DFT results

MnFeCo$_{2}$Ni$_{4}$ in Pmm2, orthorhombic, +1% biaxial strain in the (010) plane by PBE => density of states within about 0.2 eV of the Fermi level 0.906 states/eV per atom, spin polarisation near the Fermi level -34.58 %, largest spin moment on one atom 3.263 μB, energy relative to the unstrained cell 1.470 meV/atom, mean in-plane stress, positive in tension 2.054 GPa
Ag$_{5}$NiSn$_{2}$ in Pm, monoclinic by PBEsol => density of states within about 0.2 eV of the Fermi level 0.372 states/eV per atom
TiN in P63/mmc by PBE+SOC => density of states within about 0.2 eV of the Fermi level 0.544 states/eV per atom
HfZrN$_{2}$ in P4/mmm, tetragonal, +0.8% biaxial strain in the (001) plane by PW91 => density of states within about 0.2 eV of the Fermi level 0.325 states/eV per atom, mean Fermi velocity 9.693 10⁵ m/s, energy relative to the unstrained cell 2.569 meV/atom, mean in-plane stress, positive in tension 4.502 GPa
Ta$_{2}$Nb$_{3}$N$_{5}$ in R$\bar{3}$m, rhombohedral, at 10 GPa by r²SCAN => density of states within about 0.2 eV of the Fermi level 0.422 states/eV per atom
PtAgCuAl in Pmmm, orthorhombic, +1.6% uniaxial strain along [010] by LAK => density of states within about 0.2 eV of the Fermi level 0.326 states/eV per atom, mean Fermi velocity 8.067 10⁵ m/s
Mn$_{2}$PCl in P3m1, trigonal, no spin by TPSS => density of states within about 0.2 eV of the Fermi level 0.899 states/eV per atom, mean Fermi velocity 1.853 10⁵ m/s
Hf$_{2}$Ti$_{3}$N$_{5}$ in C2/m, monoclinic, +2% biaxial strain in the (001) plane by SCAN (remark: doubtful: the average over energy may be far from the value at the Fermi level itself, and can even change the other way) => density of states within about 0.2 eV of the Fermi level 0.405 states/eV per atom
SnSi$_{4}$C$_{3}$Ge$_{2}$ in P3m1, trigonal by PBEsol => density of states within about 0.2 eV of the Fermi level 0.166 states/eV per atom
Mn$_{2}$CoPd in P$\bar{6}$m2, hexagonal by vdW-DF (remark: not the ground state) => density of states within about 0.2 eV of the Fermi level 0.600 states/eV per atom, mean Fermi velocity 3.847 10⁵ m/s, spin polarisation near the Fermi level -18.22 %, largest spin moment on one atom 3.579 μB
MoFeGa in I4mm, +1.2% uniaxial strain along [001] by PBEsol (remark: doubtful) => density of states within about 0.2 eV of the Fermi level 0.741 states/eV per atom, mean Fermi velocity 2.968 10⁵ m/s, energy relative to the unstrained cell 0.611 meV/atom, uniaxial stress, positive in tension 1.330 GPa
SrPI in I4mm, tetragonal by revPBE+D3(BJ) => density of states within about 0.2 eV of the Fermi level 0.175 states/eV per atom, mean Fermi velocity 2.439 10⁵ m/s
Ta$_{3}$CN$_{2}$ in Amm2, orthorhombic, +1.6% uniaxial strain along [100] by PBE (remark: doubtful: the average over energy may be far from the value at the Fermi level itself, and can even change the other way) => density of states within about 0.2 eV of the Fermi level 0.226 states/eV per atom
tetragonal CrB in I41/amd, +2.25% shear strain between [110] and [001] by r²SCAN => density of states within about 0.2 eV of the Fermi level 0.499 states/eV per atom, energy relative to the unstrained cell 3.127 meV/atom, shear stress 5.420 GPa
CaSrSn$_{2}$Se$_{6}$ in Imm2, orthorhombic by PBEsol => density of states within about 0.2 eV of the Fermi level 0.140 states/eV per atom
Ti2PN in P4/mmm by PBE => density of states within about 0.2 eV of the Fermi level 0.582 states/eV per atom, mean Fermi velocity 5.124 10⁵ m/s